Task: estimate the DFT (LDA) result for a sheet of GeSb2Se4 [R3m] (1 layer) (remark: doubtful).
Answer: CBM depth below vacuum 4.93 eV

Q: What does DFT-PBE give for the (110) surface of BNbO4 [I41/amd] (6.6 Å film)?
A: The CBM depth below vacuum is 5.21 eV.

Q: What does DFT-PBEsol give for a (11-20)-oriented surface of CdZnSeTe [P3m1] (film 4.3 angstroms in thickness)?
A: The CBM depth below vacuum is 3.38 eV.

Task: estimate the DFT-PBEsol result for a (100)-oriented surface of Ba2CdAs2 [Cmc21] (film 9.1 angstroms in thickness).
Answer: CBM depth below vacuum 2.93 eV

Q: What does PBE+D3(BJ) give for a free-standing 2D crystal of silicon diphosphide [Pbam] (1-layer-thick film)?
A: The CBM depth below vacuum is 4.13 eV.

Q: What does SCAN give for a (001)-oriented surface of rocksalt potassium fluoride (film 5.3 angstroms in thickness)?
A: The CBM depth below vacuum is 0.41 eV.

Task: estimate the r2SCAN+D3(BJ) result for the (100) surface of Sr2HfSnO6 [I4/m] (5.6 Å film).
Answer: CBM depth below vacuum 2.06 eV

Q: What does PBE+D3(BJ) give for a free-standing 2D crystal of In2SeS [P3m1] (N = 2 layers)?
A: The CBM depth below vacuum is 4.53 eV.

Q: What does DFT-PBEsol give for a (010)-oriented surface of zirconia [Pnma] (film 6.0 angstroms in thickness)?
A: The CBM depth below vacuum is 2.52 eV.
In the lab, ZrO2 (phase not stated) shows an electron affinity of 2.5 eV.

Q: What does DFT-PBEsol give for a (11-20)-oriented film of Ga2NAs (~7 Å thick, indexed on the ordered crystal's axes, outermost As replaced by P)?
A: The CBM depth below vacuum is 4.48 eV.

Q: What does PBE0@PBE give for a (11-20)-oriented surface of Al4PAs2Sb [P3m1] (film 4.1 angstroms in thickness)?
A: The CBM depth below vacuum is 3.12 eV.

Q: What does PW91 give for a (110)-oriented surface of Rb2ClBr [P4/mmm] (film 11.6 angstroms in thickness)?
A: The CBM depth below vacuum is 1.64 eV.

Q: What does vdW-DF give for the (110) surface of zinc-blende GaN [F-43m] (9.6 Å film)?
A: The CBM depth below vacuum is 4.27 eV.
Measurements on GaN (P63mc) find an electron affinity of 4.06 eV (approximate).

Task: estimate the DFT (r2SCAN) result for a free-standing 2D crystal of antimony telluride [R-3m] (N = 2 layers).
Answer: CBM depth below vacuum 4.18 eV

Q: What does HSE06@PBE give for a (110)-oriented surface of c-boron nitride (film 9.0 angstroms in thickness)?
A: The CBM depth below vacuum is 3.81 eV.
When BN (cubic, F-43m) is measured, the electron affinity is -0.3 eV.

Q: What does DFT (LDA) give for a free-standing 2D crystal of SnPtS4 [C2/m] (1-layer-thick film)?
A: The CBM depth below vacuum is 5.15 eV.